Simulation summary

1. niobium subnitride (space group P-31m), Zn atom occupying a Nb lattice site, rich limits from the elemental reference phases or the onset of spontaneous vacancy formation, neglecting secondary compound phases: optB86b-vdW on r²SCAN geometries (remark: not checked against measurements) Zn impurity formation energy in the Nb-rich limit, referenced to bulk Zn 2.32 eV, Zn impurity formation energy in the N-rich limit, referenced to bulk Zn 0.74 eV
2. RuTi (space group Pm-3m), cleavage fracture on (100) planes, split across an interplanar gap of 1.53 Å, exposing titanium on one face and ruthenium on the opposite face: r²SCAN surface broken bond density Db 63.8 per nm², longitudinal stiffness coefficient C_nnnn along the plane normal n 455 GPa
3. Ru(C6H6) adsorbed on Ru/Si-terminated CsCl-type RuSi(110) precovered with 14.4 Si per nm², 0.97 nm² cell: rev-vdW-DF2 (remark: this method missed its lab check on clean surfaces; the surface itself rearranges) formation energy, ΔE_form, using solid Ru, CH4 gas and H2 gas as references 5.28 eV, adsorption energy difference from the bare surface (positive if weaker) -0.55 eV
4. aqueous scission of the niobium–oxygen bond in NbO(OH)2-ONbO(OH)2 (a molecular model for Nb2O5) by HF in the presence of H3O⁺, explicit solvation by 3 extra waters, 1 molar etchant in preassociated form, bond from metal to entering group formed first: ωB97M-V/SMD//B3LYP-D4 (remark: this method missed its lab check; a structure keeps a stray imaginary mode; includes the metal's uptake of water; the metal may hold too few waters; forms with a further bridge, which can be much lower, were left out) relative electronic energy of the pre-reactive complex (separated reactants set to zero) -140.1 kJ mol⁻¹